Y3AlC3 [Pmma]
functional: r2SCAN+rVV10
exfoliation energy: 237.1 meV/Å²
exfoliation energy: 425 meV/atom
layer states at Fermi level: 0.55 per eV per atom
layer work function: 4.65 eV
layer net moment: 0.81 μB per formula unit

ordered Hf0.5Ti0.5S2 [P2/m]
functional: r2SCAN+rVV10
exfoliation energy: 19.6 meV/Å²
exfoliation energy: 70 meV/atom
layer ionisation energy: 6.40 eV
layer electron affinity: 5.70 eV